{"compound": "AlCo2Mg", "space_group": "#123", "method": "r2SCAN", "max. atomic-sphere spin moment ms [μ_B]": 1.25}
{"compound": "Si2Th", "space_group": "#191", "method": "r2SCAN", "interband ε2 at 3 eV": 8.7, "interband ε2 at 5 eV": 10}
{"compound": "AlCr4NiS8", "space_group": "#216", "method": "r2SCAN", "average Bader volume of Ni [Å3]": 13.3, "average Bader volume of Al [Å3]": 5.5, "average Bader volume of Cr [Å3]": 9.6, "average Bader volume of S [Å3]": 23.0}
{"compound": "F24Fe3Pb8", "space_group": "#2", "method": "r2SCAN+U", "bulk elastic modulus [GPa]": 51}
{"compound": "Ni2Co3S8", "space_group": "P63mc", "method": "r2SCAN", "remark": "metallic, and in good metals electrons carry most of the heat", "Pugh's ratio B/G": 2.21, "longitudinal speed of sound [km s⁻¹]": 6.05, "speed of sound (transverse waves) [km s⁻¹]": 3.21, "Debye sound velocity vD [km s⁻¹]": 3.59, "ΘD [K]": 434, "κL,min [W m-1 K-1]": 1.1}
{"compound": "BaAlH4I", "space_group": "C2/m", "method": "r2SCAN", "r2SCAN band gap without spin-orbit coupling [eV]": 3.50}
{"compound": "Ho2In", "space_group": "#194", "method": "r2SCAN", "avg. Bader charge (Ho) [e]": 1.06, "avg. Bader charge (In) [e]": -2.12}
{"compound": "tetragonal AsCuMn", "space_group": "#129", "method": "r2SCAN", "average interband ε₂ between 800 and 2500 nm": 16}
{"compound": "HfN4YZr2", "space_group": "#160", "method": "r2SCAN", "L* (CIELAB colour)": 95, "CIELAB a* (+ red, − green)": -10, "CIE 1976 b* coordinate": 30, "C* (CIELAB color)": 31}
{"compound": "AuRhTi2", "space_group": "#123", "method": "r2SCAN", "calculated VBM–CBM gap [eV]": 0.00}
{"compound": "C2HoMo", "space_group": "#62", "method": "r2SCAN", "modulus of elasticity in shear [GPa]": 116, "Young's modulus [GPa]": 294, "lateral contraction ratio ν": 0.27, "density [g/cm3]": 9.23, "incompressibility K [GPa]": 211, "universal elastic anisotropy (AU)": 0.11}
{"compound": "SrMgAgSi2", "space_group": "I-4m2", "method": "r2SCAN", "ρλ product along the least favorable axis [×10⁻¹⁶ Ω m²]": 23.7}
{"compound": "Li2O6PaSb", "space_group": "#148", "method": "r2SCAN", "in-plane (ab) electron effective mass [m₀]": 30}
{"compound": "NbMnRu2", "space_group": "P4/mmm", "method": "r2SCAN", "net magnetization [μ_B/atom]": 0.00}
{"compound": "AgCuMgY", "space_group": "#216", "method": "r2SCAN", "modulus of elasticity in shear [GPa]": 18.2, "Young's modulus [GPa]": 50.3, "lateral contraction ratio ν": 0.39, "density [g/cm3]": 6.00, "incompressibility K [GPa]": 73.3, "universal elastic anisotropy (AU)": 0.01}
{"compound": "BaGaSr3", "space_group": "#12", "method": "r2SCAN", "single-crystal elastic constant C11 [GPa]": 21.4, "single-crystal elastic constant C12 [GPa]": 12.2, "single-crystal elastic constant C13 [GPa]": 10.7, "single-crystal elastic constant C22 [GPa]": 22.8, "single-crystal elastic constant C23 [GPa]": 15.7, "single-crystal elastic constant C33 [GPa]": 21.0}